Computed values

At the B3LYP-D4/C-PCM level, the second transition state for cleavage of the Ti–O bond in the TiO2 cluster model Ti(OH)2F-OTi(OH)3 by HF2⁻ in water (3 further explicit waters, etchant at 1 mol/L, a path on which the metal first binds the new group; at this point: Ti-F forms) shows an imaginary frequency magnitude of 92 cm-1.

According to ωB97X-D3(BJ), the transition state of the gas-phase insertion SiHCl3 + SiHCl → SiH2ClSiCl3 (singlet path) has an imaginary frequency magnitude of 232 cm-1 and a sum of Hirshfeld charges on the atoms of the first reactant of 0.00 e.

At the ωB97X-D3(BJ) level, the transition state of the gas-phase silylation Ni(dmap)2 + SiH2Cl2 → Ni(SiHCl2)(dmap) + Hdmap (singlet path; Hdmap: 1-dimethylamino-2-propanol, dmap: 1-dimethylamino-2-propoxide) (remark: spin-contaminated) shows an imaginary frequency magnitude of 43 cm-1 and a sum of Hirshfeld charges on the atoms of the first reactant of 0.43 e.

At the ωB97X-D3(BJ) level, the transition state of the gas-phase protolysis Pt(CH3)3Cp + HBr → Pt(CH3)3Br + CpH (singlet path) shows an imaginary frequency magnitude of 93 cm-1 and a sum of Hirshfeld charges on the atoms of the first reactant of -0.01 e.

At the ωB97X-D3(BJ) level, the transition state of the gas-phase protolysis Ta(CH3)3Cl2 + CH3SH → Ta(CH3S)(CH3)3Cl + HCl (singlet path) shows an imaginary frequency magnitude of 84 cm-1 and a sum of Hirshfeld charges on the atoms of the first reactant of 0.02 e.

At the ωB97X-D3(BJ) level, the transition state of the gas-phase protolysis Sc(Me-amd)Cp2 + N2H4 → Sc(NH2NH)Cp2 + HMe-amd (singlet path; HMe-amd: N,N'-dimethylacetamidine, Me-amd: N,N'-dimethylacetamidinate) shows an imaginary frequency magnitude of 1073 cm-1 and a sum of Hirshfeld charges on the atoms of the first reactant of 0.04 e.

At the ωB97X-D3(BJ) level, the TS of the protolysis Ta(CH3O)2(OH)3(g) + H2O(g) → Ta(CH3O)(OH)4(g) + CH3OH(g) (via the spin-singlet route) shows an imaginary frequency magnitude of 863 cm-1 and a sum of Hirshfeld charges on the atoms of the first reactant of 0.01 e.

At the ωB97X-D3(BJ) level, the transition state of the gas-phase protolysis Ru(MeCp)2 + HCOOH → Ru(HCOO)(MeCp) + MeCpH (singlet path; MeCpH: 1-methylcyclopentadiene) shows an imaginary frequency magnitude of 325 cm-1 and a sum of Hirshfeld charges on the atoms of the first reactant of 0.55 e.

At the ωB97X-D3(BJ) level, the transition state of the gas-phase abstraction Rh(EtCp)(cod) + CH3 → Rh(cyclo[CH2CH2CHCHCH2CHCHCH])(EtCp) + CH4 (doublet path; cod: 1,5-cyclooctadiene) shows an imaginary frequency magnitude of 1556 cm-1, a sum of Hirshfeld charges on the atoms of the first reactant of 0.04 e and an α minus β electron population on the first reactant's atoms of 0.45.

According to ωB97X-D3(BJ), the transition state of the gas-phase ligand metathesis of WOF4 with In(CH3)3 yielding WO(CH3)F3 and In(CH3)2F (singlet pathway, elementary step 2 of 2) has an imaginary frequency magnitude of 80 cm-1 and a sum of Hirshfeld charges on the atoms of the first reactant of -0.32 e.

At the ωB97X-D3(BJ) level, the transition state of the gas-phase abstraction Cu(P(CH3)3)(acac) + Cl → Cu(P(CH2)(CH3)2)(acac) + HCl (doublet path; acac: acetylacetonate) shows an imaginary frequency magnitude of 1002 cm-1, a sum of Hirshfeld charges on the atoms of the first reactant of 0.28 e and an α minus β electron population on the first reactant's atoms of 0.75.

At the ωB97X-D3(BJ) level, the TS of the protolysis RhF6(g) + CH3SH(g) → Rh(CH3S)F5(g) + HF(g) (quartet path, step 2 of 2) shows an imaginary frequency magnitude of 163 cm-1, an internuclear distance R(F–H) of the additional bond between the two reactant fragments of 1.50 Å, a Mayer bond order of the additional F–H bond between the two reactants of 0.16, an internuclear distance R(F–S) of the additional bond between the two reactant fragments of 2.20 Å, a Mayer bond order of the additional F–S bond between the two reactants of 0.29 and a sum of Hirshfeld charges on the atoms of the first reactant of -0.66 e.

At the ωB97X-D3(BJ) level, the transition state of the gas-phase addition Mo((CH3)3CN)2(N(CH3)2)2 + HCl → Mo((CH3)3CNH)((CH3)3CN)(N(CH3)2)2Cl (singlet path) shows an imaginary frequency magnitude of 865 cm-1 and a sum of Hirshfeld charges on the atoms of the first reactant of 0.24 e.

According to ωB97X-D3(BJ), the transition state of the gas-phase protolysis SiHF2N(CH3)2 + HF → SiF3N(CH3)2 + H2 (singlet path) has an imaginary frequency magnitude of 969 cm-1, an internuclear distance R(Si–H) of the additional bond between the two reactant fragments of 1.78 Å, a Mayer bond order of the additional Si–H bond between the two reactants of 0.20 and a sum of Hirshfeld charges on the atoms of the first reactant of 0.04 e.

At the ωB97X-D3(BJ) level, the gas-phase silylation TS for NbCl5 + Si2Cl6 → Nb(SiCl3)Cl4 + SiCl4 (via the spin-singlet route) shows an imaginary frequency magnitude of 156 cm-1, an internuclear distance R(Nb–Cl) of the additional bond between the two reactant fragments of 2.61 Å, a Mayer bond order of the additional Nb–Cl bond between the two reactants of 0.53 and a sum of Hirshfeld charges on the atoms of the first reactant of 0.20 e.

At the ωB97X-D3(BJ) level, the transition state of the gas-phase oxygen transfer Rh(acac) + N2O → RhO(acac) + N2 (triplet path; acac: acetylacetonate) shows an imaginary frequency magnitude of 450 cm-1, a Rh–N bond length for the shorter additional bond between the two reactants of 2.31 Å, a bond order (Mayer) of the shorter extra rhodium–nitrogen bond joining the two reactants of 0.29, a Rh···N separation in the longer of the additional bonds joining the reactants of 3.24 Å, a bond order (Mayer) of the longer extra rhodium–nitrogen bond joining the two reactants of 0.15 and a sum of Hirshfeld charges on the atoms of the first reactant of 0.09 e.

At the ωB97X-D3(BJ) level, the TS of the protolysis Ti(CH3)Cl3(g) + HI(g) → Ti(CH3)Cl2I(g) + HCl(g) (via the spin-singlet route) shows an imaginary frequency magnitude of 542 cm-1 and a sum of Hirshfeld charges on the atoms of the first reactant of -0.11 e.

At the ωB97X-D3(BJ) level, the transition state of the gas-phase ligand metathesis of Pt(CH2CHCH2)2 with BH3 yielding PtH(CH2CHCH2) and BH2CH2CHCH2 (singlet pathway, elementary step 1 of 2) shows an imaginary frequency magnitude of 206 cm-1, an internuclear distance R(Pt–B) of the additional bond between the two reactant fragments of 2.44 Å, a Mayer bond order of the additional Pt–B bond between the two reactants of 0.20 and a sum of Hirshfeld charges on the atoms of the first reactant of 0.32 e.

According to ωB97X-D3(BJ), the transition state of the gas-phase ligand exchange SnHCl + SiH4 → SnH2 + SiH3Cl (singlet path) has an imaginary frequency magnitude of 343 cm-1, an internuclear distance R(Sn–Si) of the additional bond between the two reactant fragments of 3.19 Å, a Mayer bond order of the additional Sn–Si bond between the two reactants of 0.20 and a sum of Hirshfeld charges on the atoms of the first reactant of 0.04 e.